1. MgCuZnCdSe4 (I-4), P = 4 GPa: r²SCAN volume 23.0 Å³/atom